Computed values

V₃W₅ (P4/mmm, No. 123) by MACE-MPA-0 (machine-learned potential) (remark: without LO-TO splitting) -> highest Γ-point phonon frequency 293 cm-1
TiRh5 (Cmmm) by PET-MAD-S 1.6 (machine-learned potential) -> atomic volume 14 Å³ per atom
Na6OTe2 (P-3m1) by r²SCAN -> frequency of the lowest Γ-point optical mode (negative values denote imaginary frequencies) 39.94 cm-1, ε_∞ (isotropic average) 4.332, n_avg (long-wavelength limit, mean over directions) 2.081, birefringence (n_e − n_o) 0.046
Zr4CdAg (P4/mmm) by MACE-MPA-0 (machine-learned potential) -> atomic volume 22 Å³ per atom
HfVSnS₆ (R3, No. 146) by r²SCAN+D3(BJ) -> crystallographic density D_x 4.721 g/cc, mean distance to the closest neighbouring atom 2.409 Å, lattice parameter along the a axis 6.188 Å, c 17.20 Å, average V-site bond length (6 nearest neighbors) 2.391 Å
CaRhCl6 (R-3m) by r²SCAN -> formation enthalpy -1.4 eV per atom
EuIrGe₂ (R3̄m, No. 166) by PBEsol (remark: doubtful: differences from other cells or methods may come from unequal k-meshes, smearings or other settings; without LO-TO splitting) -> highest Γ-point phonon frequency 214 cm-1
Hg₄BeSe₄Te (Imm2, No. 44) by PBEsol -> calculated electronic band gap 0.0 eV
TaRu3Al2 (P4/mmm) by LDA -> calculated electronic band gap 0.0 eV
Ba₂Y₂O₅ (C2/m, No. 12), uniaxially strained by -1.5% along [100] by r²SCAN -> maximum first-shell bond length around barium 2.958 Å, mean lateral strain ε_lat 0.448 %
LaPdGa (P6̄m2, No. 187) by optB88-vdW -> atomic volume 23 Å³ per atom
Na₂LiInI₄ (I4/mmm, No. 139) by HSE06 -> formation enthalpy -1.2 eV per atom